Calculated properties

(110) tetragonal PtCoFe surface in I4mm, t$_{film}$ = 3.8 Å by PBEsol+SOC => surface energy σ 2.44 J m⁻²
(11$\bar{2}$0) rhombohedral La$_{2}$PTe surface in R3m, t$_{film}$ = 12.7 Å by BEEF-vdW (remark: doubtful: it includes the strain energy of another functional's geometry) => surface energy σ 0.93 J m⁻²
(100) tetragonal Cu$_{5}$Ni$_{2}$Pt surface in I4/mmm, t$_{film}$ = 3.6 Å by PBEsol => surface energy σ 2.12 J m⁻²
(110) cubic GaCuHf$_{2}$ surface in Fm$\bar{3}$m, t$_{film}$ = 6.9 Å by PBEsol => surface energy σ 1.87 J m⁻²
Sr3Cr2O8 in C2, (100) surface, 8.6 Å film by PBEsol => surface energy σ 0.63 J m⁻²
(11$\bar{2}$0) rhombohedral barium hexafluorosilicate surface in R$\bar{3}$m, t$_{film}$ = 10.8 Å by HSE06 => surface energy σ 0.26 J m⁻²
(001) tetragonal ZnSrCl$_{4}$ surface in I4$_{1}$/a, t$_{film}$ = 14.3 Å by PET-OMAD-S (machine-learned potential) => surface energy σ 0.20 J m⁻²
(11$\bar{2}$0) rhombohedral ordered Mg$_{0.25}$Cd$_{0.5}$Hg$_{0.25}$Te surface in R3m, t$_{film}$ = 4.6 Å by WC (remark: doubtful: it includes the strain energy of another functional's geometry) => surface energy σ 0.26 J m⁻²
(11$\bar{2}$0) rhombohedral InHfSe$_{2}$ surface in R3m, t$_{film}$ = 3.6 Å by SevenNet-l3i5 (machine-learned potential) => surface energy σ 0.29 J m⁻²
(100) tetragonal Cs$_{5}$HBr$_{4}$ surface in I4/mmm, t$_{film}$ = 10.1 Å by r2SCAN => surface energy σ 0.17 J m⁻²
(001) tetragonal MoTa$_{2}$O$_{6}$ surface in P4$_{2}$/mnm, t$_{film}$ = 8.5 Å by PBEsol => surface energy σ 2.24 J m⁻²
(11$\bar{2}$0) rhombohedral In$_{4}$CdSb$_{4}$S surface in R3m, t$_{film}$ = 6.8 Å by r2SCAN => surface energy σ 0.42 J m⁻²
(11$\bar{2}$0) hexagonal Hg$_{2}$Ca surface in P6/mmm, t$_{film}$ = 9.8 Å by PET-OMat-S (machine-learned potential) => surface energy σ 0.54 J m⁻²
(11$\bar{2}$0) hexagonal AlAuNb surface in P$\bar{6}$m2, t$_{film}$ = 10.9 Å by MS-B86bl (remark: doubtful: it includes the strain energy of another functional's geometry) => surface energy σ 1.75 J m⁻²
(101) tetragonal IrHf$_{4}$As surface in P4/mcc, t$_{film}$ = 4.2 Å by MS-PBEl (remark: doubtful: it includes the strain energy of another functional's geometry) => surface energy σ 1.77 J m⁻²
(001) tetragonal RbClF surface in I4/mmm, t$_{film}$ = 9.2 Å by MS-PBEl (remark: doubtful: it includes the strain energy of another functional's geometry) => surface energy σ 0.12 J m⁻²